Computed values

Compound; Space group; Method; B0 [GPa]
TiCrSi3C5; #156; SevenNet-0 (machine-learned potential); 180
VRh2Pt; #123; PBEsol; 288
Sn2MoS3Te3; #156; rVV10; 35
ordered Mg0.5Zn0.5Ga2O4; #216; PET-OMat-S (machine-learned potential); 162